First-principles data

At the PBEsol level, La2NiAlO6 (space group P4/mmm) shows a cell volume per atom of 10.8 A^3/atom.

According to PET-MAD-S 1.6 (machine-learned potential), MoWTi₂Si₄ (space group Pm, no. 6) (remark: doubtful: it relaxed to a cell whose proportions differ from the given one's by over 8%; without LO-TO splitting) has an ω_max(Γ) of 457 cm-1.

At the PET-OMAD-S (machine-learned potential) level, SnSi₃Ge₄ (space group Amm2, no. 38) shows a cell volume per atom of 22.9 A^3/atom.

At the r²SCAN level, Si9Ge3N16 (space group P1) (-0.5% biaxial strain in the (100) plane) shows a lowest optical phonon frequency at Γ (imaginary shown as negative) of 158.8 cm-1, a mean high-frequency relative permittivity of 4.185 and a static refractive index n(0) averaged over directions of 2.046.

At the PBEsol level, Ni₃CoSi₈ (space group Cmmm, no. 65) (under +2.25% shear between [100] and [001]) shows an average nearest-neighbor distance of 2.301 angstrom, a shortest Si–neighbor distance in the first coordination shell of 2.287 angstrom and a longest center-to-vertex distance in the Si coordination polyhedron of 2.691 angstrom.

According to PBEsol, NiCo₂Pt₃ (space group Cmmm, no. 65) has an average DOS within approximately ±0.2 eV of the Fermi level of 1.088 states/eV per atom, a near-E_F spin polarization of -54.42 % and a maximum local spin moment of 1.851 Bohr magnetons.

At the HSE06@PBE level, InGaO3 (space group R32) shows a theoretical E_g of 3.22 eV. Measurements on InGaO3 (β-Ga2O3 type, C2/m) find a band gap of 3.3 eV (approximate).

According to HSE06, ZnMgO₂ (space group P3m1, no. 156) ((0001) biaxial strain, ε_∥ = +3%, ε_⊥ = 0) (remark: doubtful: it includes the strain energy of another functional's geometry) has an E_strain of 38.24 meV/atom.

At the SevenNet-l3i5 (machine-learned potential) level, Ge5C (space group P2/m) shows a formation energy from the elements of 0.32 eV atom⁻¹.

According to r²SCAN, FeCs₃O₃ (space group P2₁/c, no. 14) has a maximum local spin moment of 3.890 Bohr magnetons.

According to Tersoff (force field), Ge5Si (space group Imm2) (+1% biaxial strain in the (001) plane, other dimensions held) has a lowest optical phonon frequency at Γ (imaginary shown as negative) of 132.9 cm-1.

At the PBE level, WO3 (space group Pm-3m) (remark: without LO-TO splitting) shows an ω_max(Γ) of 569 cm-1.